Calculated properties

[GGA-PBEsol] CaS₂ (calcium disulfide) [I4/mcm]: hole conductivity effective mass (directional harmonic mean) = 0.431 m₀, isotropic shear modulus μ (Hill approximation) = 38.49 GPa, Hill Young's modulus E_H = 95.56 GPa, second-order elastic constant C11 = 106.1 GPa, second-order elastic constant C12 = 68.11 GPa